Within r²SCAN, a neutral Y vacancy in YRhIn2 (Cmcm) (Y-rich) is found to have an E_f of 2.93 eV.
Neutral Vac_Cu in wurtzite-stannite Cu2ZnGeS4 (Pmn2_1) (Cu-rich) was studied in r²SCAN, where its E_f equals 0.53 eV.
Neutral Va_V in V2O3 (Ibca) (V-rich) was studied in r²SCAN+U, where its E_f equals 4.09 eV.
A neutral O vacancy in Pb2Pa2O7 (Cmmm) (O-rich) was studied in r²SCAN, where its E_f equals 4.15 eV.
Within r²SCAN, neutral Vac_O in SrGeTeO6 (P312) (O-rich) is found to have an E_f of 3.09 eV.
Neutral Vac_O in Ni3(O2)4 (R-3) (O-rich) was studied in r²SCAN, where its E_f equals 1.00 eV.
Neutral Vac_C in Zr3NbC4 (C2/m) (C-rich) was studied in GGA-PBEsol, where its E_f equals 0.59 eV.
Within GGA-PBEsol, neutral Vac_O in Sr5Nb5O17 (Immm) (O-rich) is found to have an E_f of 5.19 eV.
Neutral Vac_Te in stannite-type Cu2CdGeTe4 (Te-rich) was studied in r²SCAN+rVV10, where its E_f equals 2.04 eV.
Neutral Vac_S in MoS2 (P6_3/mmc) (S-rich) was studied in HSE06+D3, where its E_f equals 3.35 eV.
Within r²SCAN, neutral Vac_O in CuMnO3 (P-1) (O-rich) is found to have an E_f of 2.75 eV.
Neutral Vac_Y in Y2Rh3Sn5 (Cmc2_1) (Y-rich) was studied in GGA-PBEsol, where its E_f equals 3.03 eV.
Within r²SCAN, neutral Va_V in V2Ru3Si (P-3m1) (V-rich) is found to have an E_f of 0.47 eV.
Within r²SCAN, neutral Vac_Y in Y7Pt2Se2 (Imm2) (Y-rich) is found to have an E_f of 1.56 eV.
Within r²SCAN, a neutral Sr vacancy in SrPd2Ga2 (P4/nmm) (Sr-rich) is found to have an E_f of 3.26 eV.
Neutral Vac_Pb in Ba3Pb2MgO8 (Pm) (Pb-rich) was studied in r²SCAN, where its E_f equals 5.76 eV.